DFT results

## In3BN4 in P-43m
PET-OMat-S (machine-learned potential) results
enthalpy of formation: 0.01 eV atom⁻¹

## SrLu2S2H4 in I4/mmm
r2SCAN+D3(BJ) results
V/N: 14.3 A^3/atom

## Al2B in P-3m1, same cell size and shape as Al2C
HSE06+D3(BJ) results
lowest optical-branch frequency at the BZ center (negative for an imaginary mode): 279.7 cm^-1

## NaAgYInI6 in R3, -2% biaxial strain in the (0001) plane
MN15 results
calculated minimum vertical band gap: 4.780 eV